Task: estimate the PBEsol result for hexagonal Nb2CN in P-6m2 (using the Zr2CN cell parameters).
Answer: mean distance to the nearest neighbour 2.270 Å and mean distance from the Nb site to its 6 nearest neighbours 2.309 Å